Computed values

| Formula | Space group | Theory | Remark | Energy of mixing ΔE_mix (reference states: Hf3PAs and Zr3PAs, both in space group Cmcm) [meV atom⁻¹] |
|---|---|---|---|---|
| Hf5ZrP2As2 | Amm2 | r2SCAN+D3(BJ)+SOC | doubtful: it includes the strain energy of another functional's geometry | 7.675 |
| monoclinic ordered Hf1.5Zr1.5PAs | Cm | r2SCAN+D3(BJ)+SOC | doubtful: it includes the strain energy of another functional's geometry | 1.177 |